First-principles data

With PET-OMat-S+D3(BJ) (machine-learned potential), we obtain for InGa5As3Bi3 (P3m1, No. 156) (remark: without LO-TO splitting) a highest phonon wavenumber at q = 0 (without LO–TO splitting) of 241 cm⁻¹.

Calculations on the lead zinc sulfide PbZn4S5 (I-4m2, No. 119) with MACE-MPA-0 (machine-learned potential) (remark: without LO-TO splitting) yield a highest phonon wavenumber at q = 0 (without LO–TO splitting) of 295 cm⁻¹.